Computed values

DFT (r2SCAN) run on an O vacancy with added H near the interface of monoclinic HfO2(001) on amorphous SiO2, 0.5 Å into the monoclinic HfO2 from interface 2 (remark: one site in one model; shallow levels aren't counted; the passivant doesn't stay bonded at the defect; includes a wider rearrangement of the stack; its depth differs with its charge) finished: lowest-energy charge state with the Fermi level at the valence-band maximum of monoclinic HfO2 = 3 e, stable charge state at EF = E_CBM of monoclinic HfO2 = -1 e